Computed values

With r2SCAN+rVV10, we obtain for Bi2AuPr [P4/nmm] a Pr 5d PDOS at EF (states/eV/Pr atom) of 0.31, an Au 5d PDOS at EF (states/eV/Au atom) of 0.053, a Bi 6s PDOS at EF (states/eV/Bi atom) of 0.028 and a Bi 6p PDOS at EF (states/eV/Bi atom) of 0.40.

With DFT (r2SCAN), we obtain for La2ScPd3Ge4 [P-4m2] a bulk modulus B of 104 GPa.

Calculations on VCrNiIr [Pmmm] with DFT (r2SCAN) yield a calculated band gap with SOC of 0.00 eV.

With DFT (r2SCAN), we obtain for AmCs2O4 [I4/mmm] an effective hole mass parallel to the ab plane of 3.3 m0.

Calculations on In2SnAs3 [Imm2] with r2SCAN+rVV10 yield a per-atom electron population of the occupied As(4s) states of 1.6, a centre of gravity of the occupied As 4s states with respect to the Fermi energy of -11.65 eV, a per-atom electron population of the occupied As(4p) states of 3.7 and a centre of gravity of the occupied As 4p states with respect to the Fermi energy of -3.72 eV.

With DFT (r2SCAN), we obtain for Y2Sc2Si2C [I4/mmm] a principal component of the electric field gradient at the yttrium site of -9.18 ×10²¹ V/m², a η of the EFG at Y of 0.00, a principal component of the electric field gradient at the scandium site of -11.7 ×10²¹ V/m², a η of the EFG at Sc of 0.01, a Sc NQCC (absolute value) of 62.2 MHz and a highest-frequency Sc NQR line of 13.3 MHz.

Calculations on PrPoCl [P4/nmm] with r2SCAN+rVV10 (remark: 4f levels left out) yield an energy above the convex hull of 0.0 meV atom⁻¹, a volumetric mass density of 7.40 g cm⁻³ and an E_form (SOC) of -1.992 eV/atom.

With DFT (r2SCAN), we obtain for Sc4TaRh5 [P4/mmm] an optical absorption per unit volume of a small spherical particle in water between 400 and 700 nm of 20 μm²/μm³ and an optical absorption per unit volume of a small spherical particle in water between 700 and 1350 nm of 6.2 μm²/μm³.